First-principles data

Al4Sb3As (P-43m), interstitial Mn, an ordered alloy, with the pure elements as reservoirs by rev-vdW-DF2 with HSE06 band edges (remark: a lower state may be missing; not checked against measurements) => E_form (E_F at midgap) 1.72 eV, q minimizing the formation energy E_f(q) at E_F = E_g/2 above the VBM 1 e